Computed values

compound; functional; remark; result
amorphous Si92B8 oxide; r²SCAN+rVV10; "a learned potential made the glass; the cells have voids"; specific mass 2.16 g/cm³
a-Si0.69Y0.31O1.39N0.3; a learned potential; -; "specific mass 3.364 g/cm³; total atom concentration 74.317 atoms/nm³; coordination number averaged over all cations 4.744"
a-Ta2O5-TiO2-ZrO2-Y2O3 (molar ratio 20.1:35.1:35.1:9.7); r²SCAN+rVV10; a learned potential made the glass; "dielectric constant (electronic part) 4.68; static dielectric constant (electronic + ionic) 22.3"
amorphous Si oxynitride with 59% N; r²SCAN+rVV10; a learned potential made the glass; "mean Born effective charge of nitrogen -2.26 e; mean Born effective charge of oxygen -1.88 e; mean Born effective charge of silicon 3.25 e"